Computed values

orthorhombic Mn3Al2Ge in Cmmm was studied in HSEsol, where its magnetic moment equals 1.59 μB per atom.

LaTaN2O in Fmmm (started as C2/m) was studied in MACE-MPA-0 (machine-learned potential), where its volume equals 13.3 Å³ per atom.

Within DFT-PBEsol, NaLiRaSnTe4 in I-4 is found to have an electron effective mass of 0.50 electron masses.

tetragonal yttrium orthotantalate (YTaO4) in P-4m2 (constrained to the BiTaO4 lattice) was studied in PBE0@PBE, where its theoretical band gap equals 5.13 eV. In the lab, unstrained YTaO4 (phase not stated) shows an optical gap of 5.0 eV (luminescence excitation spectrum).

Within DFT (LDA), rock-salt mercury oxide in Fm-3m (I4/mmm before relaxation) is found to have a formation energy of -0.44 eV per atom. As measured, HgO (yellow, orthorhombic, Pnma) has a formation enthalpy of -90.83 kJ/mol (298 K).

Within DFT-HSE06, monoclinic In3GaAl6As6Sb4 in C2 (uniaxial strain ∥ [100]: +2%, transverse dimensions constant) is found to have a mean distance to the nearest neighbour of 2.578 Å, a shortest distance from Al to its first shell of neighbours of 2.515 Å and a longest distance from Al to its first shell of neighbours of 2.667 Å.

Rh3AgCu2Al2 in Pmmm was studied in r2SCAN+rVV10, where its theoretical band gap equals 0.00 eV.

Hg3S2Se in R3m was studied in DFT-r2SCAN, where its volume equals 27.2 Å³ per atom.

Within DFT-HSE06, monoclinic CsRbAgAs in P21/m (constrained to the CsRbAgSb lattice) (remark: doubtful) is found to have a hole mass (harmonic mean over directions) of 2.225 m_e.

monoclinic Ag2InSeS2 in Cc (under biaxial strain of +3% in the (001) plane, other dimensions fixed) was studied in DFT-r2SCAN, where its energy relative to the unstrained cell equals 16.42 meV/atom and its mean in-plane stress, positive in tension equals 3.336 GPa.

Pd2Au8InSn in P-1 (-0.75% biaxial strain in the (001) plane) was studied in DFT-r2SCAN, where its density of states within about 0.4 eV of the Fermi level equals 0.306 states/eV per atom and its mean in-plane stress, positive in tension equals -0.790 GPa.

hexagonal HfZrCu2Ga2 in P-6m2 (P-6m2 site ordering, fraction of unlike pairs = 25%) was studied in HISS (remark: doubtful: it includes the strain energy of another functional's geometry), where its energy relative to the P-6m2 order with 50% unlike pairs equals -12.68 meV/atom.